r2SCAN+rVV10 run on 2-atom Mo cluster on the β-Si3N4(10-10) surface terminated by 4.5 NH2 and 4.5 NH per nm², lowest-energy flat-lying configuration (remark: may include a change of the surface itself; the flat form isn't level) finished: shortest Mo-Mo distance in the cluster = 2.02 Å, shortest adsorbate–N(surface) distance = 2.38 Å, cluster charge by Bader (QTAIM) partitioning = 0.09 e, Hirshfeld-partitioned net spin moment on the supported cluster = 0.2 μB, metal–support adhesion energy of the whole cluster, with the free cluster held in its adsorbed shape (positive if bound) = 1.66 eV
r2SCAN+rVV10 run on clean GaN(10-10) surface with an adsorbed Mo_6 cluster, lowest-energy flat-lying configuration (remark: the flat form isn't level) finished: shortest Mo-Mo distance in the cluster = 2.20 Å, shortest adsorbate–N(surface) distance = 1.97 Å, cluster charge by Bader (QTAIM) partitioning = 1.79 e, Hirshfeld-partitioned net spin moment on the supported cluster = 2.7 μB, metal–support adhesion energy of the whole cluster, with the free cluster held in its adsorbed shape (positive if bound) = 11.72 eV
r2SCAN+rVV10 run on supported Mo_4 cluster on a graphene sheet, lowest in energy among the heaped or upright isomers finished: shortest Mo-Mo distance in the cluster = 2.07 Å, shortest adsorbate–C(surface) distance = 2.34 Å, cluster charge by Bader (QTAIM) partitioning = 1.15 e, Hirshfeld-partitioned net spin moment on the supported cluster = 0.1 μB, metal–support adhesion energy of the whole cluster, with the free cluster held in its adsorbed shape (positive if bound) = 2.54 eV
r2SCAN+rVV10 run on a 6-atom Mo cluster on bare ZrN(100), lowest flat-lying form finished: shortest Mo-Mo distance in the cluster = 2.33 Å, shortest adsorbate–N(surface) distance = 2.05 Å, cluster charge by Bader (QTAIM) partitioning = -0.44 e, Hirshfeld-partitioned net spin moment on the supported cluster = 3.0 μB, metal–support adhesion energy of the whole cluster, with the free cluster held in its adsorbed shape (positive if bound) = 14.40 eV
r2SCAN+rVV10 run on supported Mo cluster of 5 atoms on α-SiO2(101) (cristobalite) with 4.9 single SiOH/nm², lowest-energy flat-lying configuration (remark: the flat form isn't level) finished: shortest Mo-Mo distance in the cluster = 2.05 Å, shortest adsorbate–O(surface) distance = 2.25 Å, cluster charge by Bader (QTAIM) partitioning = 0.23 e, Hirshfeld-partitioned net spin moment on the supported cluster = 0.1 μB, metal–support adhesion energy of the whole cluster, with the free cluster held in its adsorbed shape (positive if bound) = 2.28 eV
r2SCAN+rVV10 run on Mo_4 cluster on monolayer WSe2, lowest-energy flat-lying configuration finished: shortest Mo-Mo distance in the cluster = 2.26 Å, shortest adsorbate–Se(surface) distance = 2.58 Å, cluster charge by Bader (QTAIM) partitioning = 0.75 e, Hirshfeld-partitioned net spin moment on the supported cluster = 0.0 μB, metal–support adhesion energy of the whole cluster, with the free cluster held in its adsorbed shape (positive if bound) = 2.54 eV
r2SCAN+rVV10 run on Mo_3/1T-HfS2 (monolayer), lowest-energy flat-lying configuration finished: shortest Mo-Mo distance in the cluster = 2.40 Å, shortest adsorbate–S(surface) distance = 2.41 Å, cluster charge by Bader (QTAIM) partitioning = 1.57 e, Hirshfeld-partitioned net spin moment on the supported cluster = 0.0 μB, metal–support adhesion energy of the whole cluster, with the free cluster held in its adsorbed shape (positive if bound) = 5.66 eV
r2SCAN+rVV10 run on clean TaC(100) surface with an adsorbed Mo_4 cluster, lowest in energy among the heaped or upright isomers finished: shortest Mo-Mo distance in the cluster = 2.32 Å, shortest adsorbate–C(surface) distance = 1.97 Å, cluster charge by Bader (QTAIM) partitioning = 0.54 e, Hirshfeld-partitioned net spin moment on the supported cluster = 0.9 μB, metal–support adhesion energy of the whole cluster, with the free cluster held in its adsorbed shape (positive if bound) = 8.76 eV
r2SCAN+rVV10 run on a 4-atom Mo cluster on bare C54-TiSi2(001), lowest heaped or upright form (remark: the thin slab distorts; the surface is metastable, as it has a lower form) finished: shortest Mo-Mo distance in the cluster = 2.11 Å, shortest adsorbate–Si(surface) distance = 2.39 Å, cluster charge by Bader (QTAIM) partitioning = -0.16 e, Hirshfeld-partitioned net spin moment on the supported cluster = 0.5 μB, metal–support adhesion energy of the whole cluster, with the free cluster held in its adsorbed shape (positive if bound) = 10.28 eV
r2SCAN+rVV10 run on a 3-atom Mo cluster on TiN(111), with a full layer of F in the places of the next N, lowest flat-lying form (remark: an idealized termination) finished: shortest Mo-Mo distance in the cluster = 2.09 Å, shortest adsorbate–F(surface) distance = 2.22 Å, cluster charge by Bader (QTAIM) partitioning = 0.95 e, Hirshfeld-partitioned net spin moment on the supported cluster = 1.0 μB, metal–support adhesion energy of the whole cluster, with the free cluster held in its adsorbed shape (positive if bound) = 1.41 eV
r2SCAN+rVV10 run on Mo_2 on monolayer h-BN, lowest-energy flat-lying configuration (remark: the flat form isn't level) finished: shortest Mo-Mo distance in the cluster = 2.01 Å, shortest adsorbate–N(surface) distance = 2.61 Å, cluster charge by Bader (QTAIM) partitioning = 0.08 e, Hirshfeld-partitioned net spin moment on the supported cluster = 0.2 μB, metal–support adhesion energy of the whole cluster, with the free cluster held in its adsorbed shape (positive if bound) = 0.50 eV
r2SCAN+rVV10 run on 5-atom Mo cluster on bare Si0.5Ge0.5(100), with buckled dimers (p(2×2)), lowest in energy among the heaped or upright isomers (remark: may include a change of the surface itself; an atom lies within the surface) finished: shortest Mo-Mo distance in the cluster = 2.38 Å, shortest adsorbate–Si(surface) distance = 2.46 Å, cluster charge by Bader (QTAIM) partitioning = 1.56 e, Hirshfeld-partitioned net spin moment on the supported cluster = 1.4 μB, metal–support adhesion energy of the whole cluster, with the free cluster held in its adsorbed shape (positive if bound) = 13.42 eV
r2SCAN+rVV10 run on cluster of 3 Mo atoms on bare CoSi2(111) ending in Si-Co-Si, lowest-energy flat-lying configuration finished: shortest Mo-Mo distance in the cluster = 2.34 Å, shortest adsorbate–Co(surface) distance = 2.52 Å, cluster charge by Bader (QTAIM) partitioning = 0.92 e, Hirshfeld-partitioned net spin moment on the supported cluster = 0.0 μB, metal–support adhesion energy of the whole cluster, with the free cluster held in its adsorbed shape (positive if bound) = 10.48 eV
r2SCAN+rVV10 run on adsorbed Mo cluster of size n = 6 on Ta(110), lowest in energy among the heaped or upright isomers finished: shortest Mo-Mo distance in the cluster = 2.31 Å, shortest adsorbate–Ta(surface) distance = 2.45 Å, cluster charge by Bader (QTAIM) partitioning = -1.73 e, Hirshfeld-partitioned net spin moment on the supported cluster = 0.0 μB, metal–support adhesion energy of the whole cluster, with the free cluster held in its adsorbed shape (positive if bound) = 21.03 eV
r2SCAN+rVV10 run on clean AlN(10-10) surface with an adsorbed Mo_4 cluster, lowest in energy among the heaped or upright isomers finished: shortest Mo-Mo distance in the cluster = 2.10 Å, shortest adsorbate–N(surface) distance = 2.26 Å, cluster charge by Bader (QTAIM) partitioning = 0.16 e, Hirshfeld-partitioned net spin moment on the supported cluster = 0.0 μB, metal–support adhesion energy of the whole cluster, with the free cluster held in its adsorbed shape (positive if bound) = 6.99 eV
r2SCAN+rVV10 run on a 4-atom Mo cluster on bare α-MoO3(010), lowest heaped or upright form (remark: an atom lies within the surface; the program warned about an electronic state) finished: shortest Mo-Mo distance in the cluster = 2.36 Å, shortest adsorbate–O(surface) distance = 1.94 Å, cluster charge by Bader (QTAIM) partitioning = 4.89 e, Hirshfeld-partitioned net spin moment on the supported cluster = 1.1 μB, metal–support adhesion energy of the whole cluster, with the free cluster held in its adsorbed shape (positive if bound) = 14.60 eV
r2SCAN+rVV10 run on Mo_3 cluster on monolayer MoS2, lowest-energy flat-lying configuration (remark: the flat form isn't level) finished: shortest Mo-Mo distance in the cluster = 2.09 Å, shortest adsorbate–S(surface) distance = 2.28 Å, cluster charge by Bader (QTAIM) partitioning = 1.45 e, Hirshfeld-partitioned net spin moment on the supported cluster = 1.3 μB, metal–support adhesion energy of the whole cluster, with the free cluster held in its adsorbed shape (positive if bound) = 3.70 eV
r2SCAN+rVV10 run on clean TiC(100) surface with an adsorbed Mo_6 cluster, lowest-energy flat-lying configuration finished: shortest Mo-Mo distance in the cluster = 2.24 Å, shortest adsorbate–C(surface) distance = 1.97 Å, cluster charge by Bader (QTAIM) partitioning = 1.17 e, Hirshfeld-partitioned net spin moment on the supported cluster = 3.0 μB, metal–support adhesion energy of the whole cluster, with the free cluster held in its adsorbed shape (positive if bound) = 15.06 eV
r2SCAN+rVV10 run on adsorbed Mo cluster of size n = 2 on Ag(111), lowest-energy flat-lying configuration finished: shortest Mo-Mo distance in the cluster = 2.02 Å, shortest adsorbate–Ag(surface) distance = 2.78 Å, cluster charge by Bader (QTAIM) partitioning = 0.57 e, Hirshfeld-partitioned net spin moment on the supported cluster = 0.0 μB, metal–support adhesion energy of the whole cluster, with the free cluster held in its adsorbed shape (positive if bound) = 3.43 eV
r2SCAN+rVV10 run on clean NiAl(110) surface with an adsorbed Mo_5 cluster, lowest in energy among the heaped or upright isomers finished: shortest Mo-Mo distance in the cluster = 2.38 Å, shortest adsorbate–Ni(surface) distance = 2.44 Å, cluster charge by Bader (QTAIM) partitioning = -0.40 e, Hirshfeld-partitioned net spin moment on the supported cluster = 0.0 μB, metal–support adhesion energy of the whole cluster, with the free cluster held in its adsorbed shape (positive if bound) = 11.09 eV
r2SCAN+rVV10 run on Mo_6 cluster on the clean m-HfO2(-111) surface, lowest in energy among the heaped or upright isomers finished: shortest Mo-Mo distance in the cluster = 2.23 Å, shortest adsorbate–O(surface) distance = 2.13 Å, cluster charge by Bader (QTAIM) partitioning = 0.71 e, Hirshfeld-partitioned net spin moment on the supported cluster = 0.0 μB, metal–support adhesion energy of the whole cluster, with the free cluster held in its adsorbed shape (positive if bound) = 7.40 eV
DFT (PBEsol) run on molybdenum cluster (n = 2) on a bare TaN(100) substrate in the distorted cubic phase, lowest-energy flat-lying configuration (remark: a soft, vacancy-free slab, unlike the real crystal) finished: shortest Mo-Mo distance in the cluster = 2.28 Å, shortest adsorbate–N(surface) distance = 1.97 Å, cluster charge by Bader (QTAIM) partitioning = 0.14 e, Hirshfeld-partitioned net spin moment on the supported cluster = 0.0 μB, metal–support adhesion energy of the whole cluster, with the free cluster held in its adsorbed shape (positive if bound) = 6.06 eV
DFT (PBEsol) run on a 5-atom Mo cluster on Ti(0001), lowest heaped or upright form (remark: the program warned about an electronic state; the slab's magnetism may be an artefact) finished: shortest Mo-Mo distance in the cluster = 2.41 Å, shortest adsorbate–Ti(surface) distance = 2.36 Å, Hirshfeld-partitioned net spin moment on the supported cluster = 0.0 μB, metal–support adhesion energy of the whole cluster, with the free cluster held in its adsorbed shape (positive if bound) = 17.72 eV
DFT (PBEsol) run on supported cluster of 3 molybdenum atoms on bare β-Mo2N(001), lowest-energy flat-lying configuration finished: shortest Mo-Mo distance in the cluster = 2.37 Å, shortest adsorbate–N(surface) distance = 1.99 Å, cluster charge by Bader (QTAIM) partitioning = 0.17 e, Hirshfeld-partitioned net spin moment on the supported cluster = 0.0 μB, metal–support adhesion energy of the whole cluster, with the free cluster held in its adsorbed shape (positive if bound) = 10.27 eV